binary-encounter-Bethe (BEB) theory on G0W0 levels//ωB97X-D3(BJ) predicts that gaseous AlCl2(iPr-amd) (name: dichloro(N,N'-diisopropylacetamidinato)aluminium) (remark: not checked against measurements) has an electron-impact total ionization cross section (TICS) at 10 eV of 0.185 Å², an electron-impact total ionization cross section (TICS) at 12 eV of 0.938 Å², an electron-impact total ionization cross section (TICS) at 15 eV of 4.62 Å², an electron-impact total ionization cross section (TICS) at 20 eV of 12.8 Å², an electron-impact total ionization cross section (TICS) at 30 eV of 24.5 Å² and an electron-impact total ionization cross section (TICS) at 50 eV of 33.9 Å².
binary-encounter-Bethe (BEB) theory on G0W0 levels//ωB97X-D3(BJ) predicts that gaseous WCl5(AsH3) (name: (arsine)pentachlorotungsten) (remark: not checked against measurements) has an electron-impact total ionization cross section (TICS) at 10 eV of 0.134 Å², an electron-impact total ionization cross section (TICS) at 12 eV of 1.04 Å², an electron-impact total ionization cross section (TICS) at 15 eV of 4.71 Å², an electron-impact total ionization cross section (TICS) at 20 eV of 11.9 Å², an electron-impact total ionization cross section (TICS) at 30 eV of 20.9 Å² and an electron-impact total ionization cross section (TICS) at 50 eV of 27.3 Å².
binary-encounter-Bethe (BEB) theory on G0W0 levels//ωB97X-D3(BJ) predicts that gaseous AsH2Me (name: methylarsine) (remark: not checked against measurements) has an electron-impact total ionization cross section (TICS) at 10 eV of 0.0614 Å², an electron-impact total ionization cross section (TICS) at 12 eV of 0.474 Å², an electron-impact total ionization cross section (TICS) at 15 eV of 1.60 Å², an electron-impact total ionization cross section (TICS) at 20 eV of 3.67 Å², an electron-impact total ionization cross section (TICS) at 30 eV of 6.38 Å² and an electron-impact total ionization cross section (TICS) at 50 eV of 8.14 Å².
binary-encounter-Bethe (BEB) theory on G0W0 levels//ωB97X-D3(BJ) gives gaseous SiMeBr2 (name: dibromo(methyl)silicon) (remark: not checked against measurements) an electron-impact total ionization cross section (TICS) at 10 eV of 0.193 Å², an electron-impact total ionization cross section (TICS) at 12 eV of 0.907 Å², an electron-impact total ionization cross section (TICS) at 15 eV of 3.19 Å², an electron-impact total ionization cross section (TICS) at 20 eV of 7.06 Å², an electron-impact total ionization cross section (TICS) at 30 eV of 11.8 Å² and an electron-impact total ionization cross section (TICS) at 50 eV of 14.9 Å².
binary-encounter-Bethe (BEB) theory on G0W0 levels//ωB97X-D3(BJ) gives gaseous AlF(NH2) (name: amidofluoroaluminium) (remark: not checked against measurements) an electron-impact total ionization cross section (TICS) at 10 eV of 0.149 Å², an electron-impact total ionization cross section (TICS) at 12 eV of 0.562 Å², an electron-impact total ionization cross section (TICS) at 15 eV of 1.20 Å², an electron-impact total ionization cross section (TICS) at 20 eV of 2.64 Å², an electron-impact total ionization cross section (TICS) at 30 eV of 4.66 Å² and an electron-impact total ionization cross section (TICS) at 50 eV of 6.35 Å².
binary-encounter-Bethe (BEB) theory on G0W0 levels//ωB97X-D3(BJ) gives gaseous MoF3(NH2) (name: amidotrifluoromolybdenum) (remark: not checked against measurements) an electron-impact total ionization cross section (TICS) at 10 eV of 0.0806 Å², an electron-impact total ionization cross section (TICS) at 12 eV of 0.315 Å², an electron-impact total ionization cross section (TICS) at 15 eV of 0.859 Å², an electron-impact total ionization cross section (TICS) at 20 eV of 2.87 Å², an electron-impact total ionization cross section (TICS) at 30 eV of 6.16 Å² and an electron-impact total ionization cross section (TICS) at 50 eV of 9.37 Å².
binary-encounter-Bethe (BEB) theory on G0W0 levels//ωB97X-D3(BJ) predicts that gaseous PdCpF (name: (cyclopentadienyl)fluoropalladium) (remark: not checked against measurements; a ground state's spin is unsure) has an electron-impact total ionization cross section (TICS) at 10 eV of 0.249 Å², an electron-impact total ionization cross section (TICS) at 12 eV of 1.02 Å², an electron-impact total ionization cross section (TICS) at 15 eV of 2.82 Å², an electron-impact total ionization cross section (TICS) at 20 eV of 6.56 Å², an electron-impact total ionization cross section (TICS) at 30 eV of 12.2 Å² and an electron-impact total ionization cross section (TICS) at 50 eV of 17.1 Å².
binary-encounter-Bethe (BEB) theory on G0W0 levels//ωB97X-D3(BJ) gives gaseous GeF(hmds) (name: (bis(trimethylsilyl)amido)fluorogermanium) (remark: not checked against measurements) an electron-impact total ionization cross section (TICS) at 10 eV of 0.116 Å², an electron-impact total ionization cross section (TICS) at 12 eV of 1.08 Å², an electron-impact total ionization cross section (TICS) at 15 eV of 4.26 Å², an electron-impact total ionization cross section (TICS) at 20 eV of 11.9 Å², an electron-impact total ionization cross section (TICS) at 30 eV of 22.5 Å² and an electron-impact total ionization cross section (TICS) at 50 eV of 30.7 Å².
binary-encounter-Bethe (BEB) theory on Hartree-Fock orbitals with an ωB97M-V threshold gives gaseous IrO2H2 (name: dihydridodioxoiridium) (remark: not checked against measurements; its ionization threshold is unsure) an electron-impact total ionization cross section (TICS) at 10 eV of 0.00745 Å² and an electron-impact total ionization cross section (TICS) at 12 eV of 0.156 Å².
binary-encounter-Bethe (BEB) theory on G0W0 levels//ωB97X-D3(BJ) predicts that gaseous TeI4 (name: tellurium tetraiodide) (remark: not checked against measurements) has an electron-impact total ionization cross section (TICS) at 10 eV of 1.15 Å², an electron-impact total ionization cross section (TICS) at 12 eV of 4.56 Å², an electron-impact total ionization cross section (TICS) at 15 eV of 10.2 Å², an electron-impact total ionization cross section (TICS) at 20 eV of 17.2 Å², an electron-impact total ionization cross section (TICS) at 30 eV of 24.9 Å² and an electron-impact total ionization cross section (TICS) at 50 eV of 28.5 Å².
binary-encounter-Bethe (BEB) theory on G0W0 levels//ωB97X-D3(BJ) gives gaseous WHCl4 (name: tetrachlorohydridotungsten) (remark: not checked against measurements) an electron-impact total ionization cross section (TICS) at 10 eV of 0.132 Å², an electron-impact total ionization cross section (TICS) at 12 eV of 0.478 Å², an electron-impact total ionization cross section (TICS) at 15 eV of 2.73 Å², an electron-impact total ionization cross section (TICS) at 20 eV of 7.63 Å², an electron-impact total ionization cross section (TICS) at 30 eV of 13.8 Å² and an electron-impact total ionization cross section (TICS) at 50 eV of 18.4 Å².
binary-encounter-Bethe (BEB) theory on Hartree-Fock orbitals with an ωB97M-V threshold predicts that gaseous Ni(PF3)3 (name: tris(trifluorophosphine)nickel) (remark: not checked against measurements; its ionization threshold is unsure) has an electron-impact total ionization cross section (TICS) at 10 eV of 0.0597 Å², an electron-impact total ionization cross section (TICS) at 12 eV of 0.287 Å² and an electron-impact total ionization cross section (TICS) at 15 eV of 0.785 Å².